Within DFT (PBE), CSi (P6_3/mmc) (remark: doubtful: it includes the strain energy of another functional's geometry) is found to have an energy relative to the R3m structure of 31.64 meV/atom.